Calculated properties

A Ga atom (neighbours O at 1.84, 1.84, 1.87 and 1.88 Å; nearest metal Ga at 3.02 Å; 2.66 Å from the defect) at interstitial H (charge 0; as H on metal; nearest metals Zn at 1.8 Å, Zn at 2.3 Å, Zn at 2.4 Å, Ga at 2.7 Å and Ga at 2.8 Å) in amorphous Ga-Zn oxide (Ga:Zn = 1:2) was studied in HSE06 on r2SCAN geometries (remark: a learned potential made the glass; the structure isn't a minimum in HSE06; this form is never the stable one in HSE06), where its s-channel spin population in the atom's projector augmented-wave sphere equals -0.002 electrons, its p-electron spin moment of the atom within its PAW sphere equals -0.004 electrons and its atomic d spin population ρd within the PAW radius equals -0.001 electrons. Within rev-vdW-DF2, the band of the Ge-H stretch of GeH2 bonded to two Si (the lower in wavenumber of 2 such; one mode per cell) at the reacting site before the step H* + H* → H2(g) (with one atom from each of two neighbouring top atoms that aren't dimerised (SiH-H and GeH-H); each site atom also has an outer H) on H-covered Si(001)-2×1 (2.4 nm² cell) (remark: not checked against measurements) is found to have an integrated IR absorption intensity per cell, polarised along the surface normal of 8.5 km/mol. polar orthorhombic (Pca21) ZrO2 with Sr on 3.12% of the cation sites and compensating vacancies on 1.56% of the O sites (one Zr31SrO63 quasi-random supercell as a single-domain (001) film, equibiaxial strain of +1%, Voigt axes set with 1 on the long axis and 3 on the polarization vector counted from the fluorite structure) was studied in PBEsol (remark: not checked against measurements), where its effective d33 of a film clamped by its substrate, along the film normal equals -5.31 pm/V. the gas-phase dissociative electron attachment e⁻ + RuOBr → RuO⁻ + Br was studied in PBE0-D3(BJ)//ωB97X-D3(BJ) (remark: not checked against measurements; a ground state's spin is unsure), where its thermochemical threshold at 0 K equals 1.92 eV.